Simulation summary

When near-interfacial V_O in an amorphous ZrO₂/Al₂O₃ bilayer, both layers amorphous (0.6 Å into the amorphous ZrO2 from interface 1, total charge +1, reaction: H in the O vacancy → the vacancy + H on a nearby anion) is calculated with DFT (r2SCAN) (remark: one path at one site in one model; only H's modes are counted, with one too many at the saddle; not checked against measurements), the ΔZPE of the forward barrier for H is 0.079 eV, the ZPE correction to the forward barrier (D) is 0.056 eV, the ΔZPE of the reverse barrier with hydrogen is -0.034 eV, the zero-point correction to the reverse barrier with deuterium is -0.024 eV, the zero-point energy contribution to ΔE of reaction, with hydrogen is 0.113 eV and the change in reaction energy due to zero-point energy, deuterated is 0.080 eV. We ran DFT (r2SCAN) on a threefold-coordinated Si atom (Si_3≡Si•) near the interface of HfO₂/SiO₂ on Si(001) (0.6 Å into the Si from interface 4, the lower (001) face of Si against SiO2, total charge 0, reaction: Si• + HF → Si-F + H) (remark: one path at one site in one model; the released atom ends up bonded, not free; the reactants have a lower arrangement; only H's modes are counted; not checked against measurements) and found that its ΔZPE of the forward barrier for H is -0.178 eV, its ZPE correction to the forward barrier (D) is -0.126 eV, its ΔZPE of the reverse barrier with hydrogen is -0.049 eV, its zero-point correction to the reverse barrier with deuterium is -0.035 eV, its zero-point energy contribution to ΔE of reaction, with hydrogen is -0.129 eV and its change in reaction energy due to zero-point energy, deuterated is -0.091 eV. We ran DFT (r2SCAN) on an O vacancy near the interface of the (001) face of monoclinic HfO₂ on amorphous SiO₂ (2.5 Å into the monoclinic HfO2 from interface 1, total charge 0, reaction: among the atoms of the O vacancy + H2, a step that breaks Hf-H and forms Hf-H and Hf-H) (remark: one path at one site in one model; a more direct path may be much lower; the start was held apart, and is no minimum; a doubtful saddle; no saddle lies above both ends; the path dips below its end; the products have a lower arrangement; only H's modes are counted; not checked against measurements) and found that its ΔZPE of the forward barrier for H is 0.000 eV, its ZPE correction to the forward barrier (D) is 0.000 eV, its ΔZPE of the reverse barrier with hydrogen is -0.029 eV, its zero-point correction to the reverse barrier with deuterium is -0.021 eV, its zero-point energy contribution to ΔE of reaction, with hydrogen is 0.029 eV and its change in reaction energy due to zero-point energy, deuterated is 0.021 eV. When a C dangling bond (three Si back bonds) near the interface of SiO₂ with the polar faces of 4H-SiC (0.8 Å into the 4H-SiC from interface 2, the C face, (000-1), of 4H-SiC against SiO2, total charge 0, reaction: C-H + H2O → C-OH + H2) is calculated with DFT (r2SCAN) (remark: one path at one site in one model; only H's modes are counted, with one too many at the saddle; not checked against measurements), the ΔZPE of the forward barrier for H is -0.083 eV, the ZPE correction to the forward barrier (D) is -0.058 eV, the ΔZPE of the reverse barrier with hydrogen is 0.060 eV, the zero-point correction to the reverse barrier with deuterium is 0.042 eV, the zero-point energy contribution to ΔE of reaction, with hydrogen is -0.143 eV and the change in reaction energy due to zero-point energy, deuterated is -0.101 eV. When near-interfacial V_O in an amorphous HfO₂/InGa₃Zn₂O₈ bilayer, both layers amorphous (6.3 Å into the amorphous InGa3Zn2O8 from interface 1, total charge 0, reaction: the O vacancy + H2 → 2 H on its cations) is calculated with DFT (r2SCAN) (remark: one path at one site in one model; an end point may not be fully relaxed; only H's modes are counted; not checked against measurements), the ΔZPE of the forward barrier for H is -0.155 eV, the ZPE correction to the forward barrier (D) is -0.109 eV, the ΔZPE of the reverse barrier with hydrogen is -0.124 eV, the zero-point correction to the reverse barrier with deuterium is -0.088 eV, the zero-point energy contribution to ΔE of reaction, with hydrogen is -0.031 eV and the change in reaction energy due to zero-point energy, deuterated is -0.022 eV. When a single O vacancy in the near-interface region of an amorphous Al₂O₃/(2̄01)-oriented β-Ga₂O₃ structure (3.1 Å into the amorphous Al2O3 from interface 1, total charge 0, reaction: the O vacancy + H2 → 2 H on its cations) is calculated with DFT (r2SCAN) (remark: one path at one site in one model; more than one step, with one saddle converged; only H's modes are counted, with one too many at the saddle; not checked against measurements), the ΔZPE of the forward barrier for H is -0.136 eV, the ZPE correction to the forward barrier (D) is -0.096 eV, the ΔZPE of the reverse barrier with hydrogen is -0.152 eV, the zero-point correction to the reverse barrier with deuterium is -0.108 eV, the zero-point energy contribution to ΔE of reaction, with hydrogen is 0.016 eV and the change in reaction energy due to zero-point energy, deuterated is 0.011 eV. When a regular O atom near the interface of amorphous Al2O3 on amorphous In3GaZn2O8 (6.8 Å into the amorphous In3GaZn2O8 from interface 1, total charge +1, reaction: O-H → H on another O, sought towards the channel's middle) is calculated with DFT (r2SCAN) (remark: one path at one site in one model; the start is hardly a minimum; the products have a lower arrangement; only H's modes are counted, with one too many at the saddle; not checked against measurements), the ΔZPE of the forward barrier for H is -0.058 eV, the ZPE correction to the forward barrier (D) is -0.041 eV, the ΔZPE of the reverse barrier with hydrogen is -0.083 eV, the zero-point correction to the reverse barrier with deuterium is -0.059 eV, the zero-point energy contribution to ΔE of reaction, with hydrogen is 0.025 eV and the change in reaction energy due to zero-point energy, deuterated is 0.018 eV. We ran DFT (r2SCAN) on a regular Si-N bond near the interface of nitrided SiO2 on Si(001) (1.5 Å into the amorphous SiO2 from interface 1, total charge 0, reaction: Si-N + H2O → Si-OH + H-N) (remark: one path at one site in one model; only H's modes are counted, with one too many at the saddle; not checked against measurements) and found that its ΔZPE of the forward barrier for H is -0.068 eV, its ZPE correction to the forward barrier (D) is -0.048 eV, its ΔZPE of the reverse barrier with hydrogen is -0.044 eV, its zero-point correction to the reverse barrier with deuterium is -0.031 eV, its zero-point energy contribution to ΔE of reaction, with hydrogen is -0.025 eV and its change in reaction energy due to zero-point energy, deuterated is -0.018 eV.